Calculated properties

HSE06 on r2SCAN geometries gives an O atom (bonded to 4 Zn at 1.91 to 2.08 Å) in amorphous GaZnO_x (Ga/Zn = 1/5) (non-defective cell, melt-quench realization 5) (remark: such values missed their lab check; a learned potential made the glass) a C_Q(¹⁷O) of -2.31 MHz.